[DFT (r2SCAN)] orthorhombic TiVSi2 [Pmmm]: formation energy = -0.41 eV atom⁻¹
[DFT (PBEsol)] rhombohedral NbW3 [R-3m]: formation energy = 0.47 eV atom⁻¹